DFT results

Q: What does r2SCAN on HSE06 geometries give for a vacancy of Si next to interstitial H in 3C-SiC (F-43m) (3C polytype, charge 0, spin 3/2, about C3v symmetry, nucleus: Si with 4 C at 1.85 to 1.89 Å, 1.85 Å from the atom with the most spin, mean of 6 alike) (remark: a state with opposed spins is lower; not HSE06's ground state)?
A: The local spin population from Voronoi analysis is 0.006 electrons.

Task: estimate the PBEsol on HSE06 geometries result for Ga on Si's site next to Zn on Si's site in diamond cubic Si (Fd-3m) (charge 0, spin 1/2, about Cs symmetry, nucleus: Ga with 3 Si at 2.36 to 2.38 Å, part of the defect, 4.12 Å from the atom with the most spin) (remark: probably depends on the cell's size).
Answer: local spin population from Voronoi analysis 0.015 electrons

Task: estimate the r2SCAN on HSE06 geometries result for a complex of titanium at the hafnium position and an oxygen monovacancy in baddeleyite-type HfO2 (charge 0, spin 1, on the O site with 3 Hf at a mean 2.08 Å, about C1 symmetry, nucleus: Hf with 7 O at 2.05 to 2.25 Å, 6.19 Å from the atom with the most spin).
Answer: local spin population from Voronoi analysis 0.004 electrons

Task: estimate the r2SCAN on HSE06 geometries result for a complex of magnesium at the silicon position and a nitrogen monovacancy in beta-Si3N4 (charge 0, spin 1/2, on the N site with 3 Si at a mean 1.73 Å, about Cs symmetry, nucleus: Si with 4 N at 1.72 to 1.76 Å, 4.75 Å from the atom with the most spin, mean of 2 alike) (remark: this charge is never the stable one).
Answer: local spin population from Voronoi analysis 0.003 electrons

Q: What does r2SCAN on HSE06 geometries give for a complex of aluminum at the silicon position and arsenic at the silicon position in alpha-quartz SiO2 (P3_221) (charge -1, spin 1/2, about C1 symmetry, nucleus: Si with 4 O at 1.61 to 1.62 Å, 3.12 Å from the atom with the most spin) (remark: this charge is never the stable one)?
A: The local spin population from Voronoi analysis is 0.004 electrons.